Task: estimate the r²SCAN with HSE06 band edges result for barium cadmium tantalate (Ba3CdTa2O9) in P-3m1.
Answer: p-type Fermi-level pinning energy relative to the valence band maximum 1.75 eV and n-type doping limit (E_CBM − E_F) 1.35 eV

Q: What does DD-RSH-CAM give for antisite sulfur on the thallium sublattice in LiTlS in P4/nmm?
A: The (1+/1-) level relative to the valence band maximum is 0.76 eV and the (1+/1-) level's depth below the conduction band minimum is 0.97 eV.

Experiment gives BiF3 (cubic, Fm-3m) a density of 8.3 g/cm³ (298 K). Experiment gives BiF3 (phase not stated) a cohesive energy of 3.47 eV per atom (heats of formation) and a formation enthalpy of -900 kJ/mol, or -2.33 eV/atom (298 K).
Q: What does r²SCAN+rVV10 give for bismuth trifluoride (BiF3) in Imm2?
A: The energy above the convex hull is 55 meV per atom, the atomisation energy per atom is 3.92 eV/atom, the density is 7.89 g/cm^3 and the formation energy with SOC is -2.472 eV/atom.

Q: What does HSE06 give for Si on Sc's site next to Zr on Sc's site in cubic Sc2O3 in Ia-3 (remark: shallow levels aren't counted)?
A: The upper limit of the stable charge-state range is 2 e and the lowest stable charge state is -2 e.

Q: What does r²SCAN with HSE06 band edges give for magnesium on the lithium site in ordered LiTa0.5Nb0.5O3 in R3 (site 3a at 0 0 0.5, in the growth that favours it most) (remark: further charges may be stable)?
A: The formation energy E_f of the defect with charge +1 for a Fermi level at the top of the valence band is -3.89 eV.

Task: estimate the r²SCAN with HSE06 band edges result for antisite molybdenum on the zinc sublattice in ZnMo2O7 in P2_1 (in the growth that favours it most).
Answer: E_form (E_F at midgap) 1.91 eV

Q: What does r2SCAN give for the (0001) surface plane of titanium arsenide (TiAs) in P6_3/mmc (outermost layer a half layer of As, subsurface Ti)?
A: The E_vac − E_F is 5.06 eV.

Q: What does r²SCAN with HSE06 band edges give for fluorine on the sulfur site in YCuTeS in P2_1/c (in the growth that favours it most)?
A: The formation energy E_f of the defect with charge +1 for a Fermi level at the top of the valence band is 1.06 eV, the formation energy E_f of the defect with charge 0 for a Fermi level at the top of the valence band is 2.19 eV and the formation energy E_f of the defect with charge -1 for a Fermi level at the top of the valence band is 3.73 eV.

Task: estimate the DD-RSH-CAM result for the hydrogen interstitial in BaSiN2 in Cmce.
Answer: (1+/1-) level relative to the valence band maximum 3.09 eV and (1+/1-) level's depth below the conduction band minimum 1.71 eV

Q: What does r2SCAN give for defect chalcopyrite manganese thiogallate (100) (outermost layer a half layer of S, subsurface a half layer of S and MnGa2, from the bulk band edges)?
A: The E_vac − E_VBM is 7.04 eV.

Task: estimate the r²SCAN with HSE06 band edges result for silicon on the gallium site in CuAu-ordered GaAs0.5P0.5 in P-4m2 (in the growth that favours it most).
Answer: E_form (E_F at midgap) 0.42 eV

Q: What does r2SCAN give for a neutral copper monovacancy in Ca3CuIrO6 in C2/c (Cu-rich)?
A: The E_form is 0.54 eV.

Task: estimate the HSE06 result for vanadium on the tantalum site in wolframite-type gallium tantalate (remark: further charges may be stable).
Answer: (4+/2+) level relative to the valence band maximum 0.61 eV, (4+/2+) level's depth below the conduction band minimum 4.57 eV, (2+/0) level relative to the valence band maximum 0.94 eV, (2+/0) level's depth below the conduction band minimum 4.24 eV, (0/1-) level relative to the valence band maximum 2.65 eV and (0/1-) level's depth below the conduction band minimum 2.54 eV

Task: estimate the r²SCAN+rVV10 result for a self-localized electron in luzonite-type In0.75Ga0.25As in P-43m (remark: no self-trapped carrier was found).
Answer: polaron self-trapping energy 0.00 eV

Task: estimate the r²SCAN+rVV10 result for PbF4 in I4/mmm.
Answer: calculated monolayer bandgap E_g 3.51 eV, calculated lowest single-layer direct bandgap 3.67 eV and calculated monolayer bandgap with SOC 3.51 eV

Q: What does HSE06 give for CuAlTeS (110) in I2_12_12_1 (outermost layer CuAlS2, subsurface CuAlTe2, from the bulk band edges)?
A: The E_vac − E_VBM is 5.73 eV.

Q: What does r²SCAN+rVV10 give for ScAsS3 (101) in Pnma (outermost layer As, subsurface S and S, from the bulk band edges)?
A: The E_vac − E_VBM is 5.29 eV.

Q: What does r²SCAN with HSE06 band edges give for chlorine on the oxygen site in aluminum vanadate (AlVO4) in C2/m (site 4i at 0.14 0 0.01) (remark: further charges may be stable)?
A: The (1+/0) level relative to the valence band maximum is 2.56 eV and the (1+/0) level's depth below the conduction band minimum is 1.31 eV.

Task: estimate the r2SCAN result for the B_Ti + Ti_B antisite pair in Ti3B4 in Immm (charge: 0).
Answer: formation energy of a close antisite pair 8.84 eV

Q: What does r2SCAN give for the (011) surface plane of BaCuO2(O2) in P-1 (outermost layer BaO, subsurface O)?
A: The mean in-plane tensile surface stress is 0.0 N/m.

Task: estimate the r²SCAN with HSE06 band edges result for tin on the gallium site in MgGaF5 in C222_1 (in the growth that favours it most).
Answer: formation energy E_f of the defect with charge +1 for a Fermi level at the top of the valence band -4.39 eV, formation energy E_f of the defect with charge 0 for a Fermi level at the top of the valence band 1.74 eV and formation energy E_f of the defect with charge -1 for a Fermi level at the top of the valence band 8.07 eV

Q: What does r2SCAN give for Y6Pt13Ga4 (110) in Im-3m (outermost layer Y2Pt3Ga2, subsurface 2 Y and, on the other side, outermost layer 2 Y, subsurface 4 Pt)?
A: The surface energy averaged over both terminations is 1.53 J/m^2 and the average of the principal surface stresses (mean of both faces, tension positive) is 1.9 N/m.

Task: estimate the RPA+ on r²SCAN's orbitals result for diffusion of arsenic-site selenium via arsenic vacancies in zincblende gallium arsenide (2+ charge state) (remark: The guest and the vacancy have formal charges of one sign, so they may repel, and be kept together only by the definition; this method missed its lab check).
Answer: 3D migration barrier 2.32 eV

Task: estimate the r²SCAN with HSE06 band edges result for the germanium self-interstitial in chalcopyrite magnesium germanium arsenide (remark: further charges may be stable).
Answer: N_unpaired (q = +2) 0.00, N_unpaired (q = +1) 1 and N_unpaired (q = 0) 0.00